formula & symmetry & case & method & remark & m$_e$* [m_0] \\
\hline
Pb$_6$SSe$_3$Te$_2$ & #6 & - & GGA-PBEsol & doubtful & 0.12 \\
matlockite PbFCl & - & - & GGA-PBE & - & 0.46 \\
zinc-blende SiGe & F-43m & +1.5% biaxial strain in the (001) plane, other dimensions held & GGA-PBEsol & doubtful: the result may have an error that comes from the set-up or the analysis & 0.28 \\
ZnSnO$_3$ & #12 & shear strain of +2.25% between the [100] and [010] directions & DFT-LDA & - & 0.13 \\
YOI & #129 & lattice fixed to that of BiOI & optB88-vdW & - & 1.70 \\
YZnGaO$_4$ & #160 & biaxial ε$_∥$ = +1.6%, (10-10) plane & BLYP & - & 0.35 \\
Sr$_2$TiPbO$_6$ & #123 & - & GGA-PBE & - & 0.22 \\
AlIn4GaTe3Se3 & - & sheet, -1.5% biaxial strain in its plane & r2SCAN meta-GGA & - & 0.17 \\
WSSe & #8 & +3% [010] uniaxial strain & PBE+D3(BJ) & - & 0.51 \\
Mg$_2$TiGeO$_6$ & #146 & - & mBJ & - & 2.44 \\
Al$_8$P$_7$As & #8 & biaxial ε$_∥$ = +2%, (010) plane & GLLB-SC & - & 0.23 \\
half-Heusler TaFeSb & - & - & r2SCAN meta-GGA & - & 0.35 \\
h-BN & #194 & under an applied pressure of 1.5 GPa & LDA (VWN) & - & 0.46 \\
AlIn$_3$N$_4$ & #8 & biaxial ε$_∥$ = -1.5%, (010) plane & r2SCAN meta-GGA & - & 0.11 \\
Al$_4$SeS$_3$ & #156 & - & PBE+D3(BJ) & - & 0.51 \\
Sr$_2$HfTiO$_6$ & #127 & - & GGA-PBE & doubtful & 0.66 \\